Simulation summary

PtNiO4 (space group P2/m) / HSE06+D3(BJ) / calculated minimum direct band gap: 1.790 eV
Li3TaTe4 (space group P-43m) / r²SCAN / calculated minimum direct band gap: 2.308 eV
ordered Sc0.25Ga0.5Al0.25N (space group Cmmm), (010) biaxial strain, ε = +1% / TPSS / calculated minimum direct band gap: 0.501 eV
RbK2ScCl6 (space group R-3), +1% uniaxial strain along [11-20] / DD-PBE0 / calculated minimum direct band gap: 8.233 eV
gallia (Ga2O3) (space group Pnma) / GGA-PBEsol / calculated minimum direct band gap: 1.723 eV; vs observed: Ga2O3 (β, C2/m): smallest direct gap 4.9 eV (ARPES)
KNaLiVTe4 (space group I-4) / r²SCAN / calculated minimum direct band gap: 0.646 eV
2H-tungsten(IV) selenide, +3% [11-20] uniaxial strain / rev-vdW-DF2 / calculated minimum direct band gap: 1.363 eV; vs observed: unstrained WSe2 (2H, P63/mmc): smallest direct gap 1.71 eV (77 K, A exciton transition energy, exciton binding not added)
K3Sc3Se2STe3 (space group Cm), -0.8% uniaxial strain along [100] / r²SCAN / calculated minimum direct band gap: 1.650 eV
YSc2InN4 (space group Pmm2), (010) biaxial strain, ε = +2% / r²SCAN / calculated minimum direct band gap: 1.056 eV
SnCdTe2 (space group P3m1) / EV93 / calculated minimum direct band gap: 0.368 eV
Al6P5As (space group P-4m2), -1.6% [001] uniaxial strain / HSE / calculated minimum direct band gap: 2.096 eV
anatase hafnium dioxide (space group I4_1/amd), +1% [001] uniaxial strain / PBE0 / calculated minimum direct band gap: 7.168 eV; vs observed: unstrained HfO2 (phase not stated): smallest direct gap 5.9 eV
Ba2GaTaO6 (space group Fm-3m) / DD-r²SCANH / calculated minimum direct band gap: 6.379 eV
BeZn3Se4 (space group I-42m) / SCAN0 / calculated minimum direct band gap: 3.990 eV
Sr2LaTaSe6 (space group R-3) / TPSSh / calculated minimum direct band gap: 1.382 eV
ordered ZnS0.25Se0.75 (space group I-42m), -1% [001] uniaxial strain / GGA-PBEsol / calculated minimum direct band gap: 1.398 eV